Computed values

* Hf4S4TeSe3 in P1, No. 1: r2SCAN+D3(BJ) energy of formation -1.7 eV per atom